First-principles data

BEEF-vdW on rev-vdW-DF2 geometries run on clean iridium (111) surface, ordered monolayer of the thiol C4H10S (R-SH → RS* + ½ H2, R = butyl) (remark: not checked against measurements; a thicker slab probably binds a little more strongly; a small difference, which magnifies errors) finished: differential reaction energy per molecule from 3.93 to 4.49 molecules/nm² (negative = favorable) = -1.1 eV, differential reaction energy per molecule from 4.49 to 5.24 molecules/nm² (negative = favorable) = -1.3 eV